Calculated properties

At the r2SCAN ΔSCF on r2SCAN+rVV10 geometries level, an F atom (bonded to C; F-C 1.36 Å; one of 4 alike) of intact adsorbed hexafluorobutadiene on clean m-HfO$_2$($\bar{1}$11) (surface coverage 0.76 nm⁻²) (remark: not checked against measurements; at best metastable, as a reacted form is lower) shows a core-level F 1s binding-energy shift relative to F bonded to C in gaseous C$_4$F$_6$, a mean over 4 such atoms of -2.14 eV, an initial-state part of the F 1s BE shift, referenced to F bonded to C in gaseous C$_4$F$_6$, mean over 4 such atoms of -0.93 eV and a ΔE$_{FS}$(F 1s) relative to the mean over 4 F atoms bonded to C in gaseous C$_4$F$_6$ of -1.21 eV.